Calculations on Al3 Ga2 Mn1 Y3 (#189) with r2SCAN yield a theoretical energy gap of 0.00 eV.

With HSE06, we obtain for Al2 In3 N1 Sb4 (#5) a theoretical energy gap of 0.25 eV.

With r2SCAN+D3(BJ), we obtain for Hf4 S3 Se5 (#6) (Pm configuration, 50% heteroatomic pairs) a theoretical energy gap of 0.78 eV.

With v2-sregTM, we obtain for Ge1 Pd2 (#194) a theoretical energy gap of 0.00 eV.

With HSE06, we obtain for zinc sulfide (#136) a theoretical energy gap of 3.44 eV. In experiments on ZnS (zincblende, F-43m), the band gap is 3.54 eV (300 K, direct).

Calculations on ZnTe (F-43m) (+1.12% shear strain between [110] and [001]) with HSE06 yield a theoretical energy gap of 2.11 eV. Experimentally, unstrained ZnTe (F-43m) has a band gap of 2.26 eV (298 K).

With HSEsol, we obtain for Zn2Si2P3Sb (C2) (on the lattice of Zn2Si2As3Sb) a theoretical energy gap of 1.51 eV.

Calculations on Ni1 O3 Zr1 (#148) with rMS-RPBEl yield a theoretical energy gap of 2.21 eV.

Calculations on antimony trisulfide (#167) with HSEsol yield a theoretical energy gap of 1.82 eV. When Sb2S3 (Pnma) is measured, the band gap is 1.78 eV (direct).

With LDA, we obtain for lead manganese tungstate (#12) (UUD spin structure) a theoretical energy gap of 0.00 eV.

With r2SCAN, we obtain for Ge1 N1 Y3 (#221) a theoretical energy gap of 0.00 eV.

Calculations on Au1 O8 Rb1 S2 (#2) with HSE06 yield a theoretical energy gap of 3.56 eV.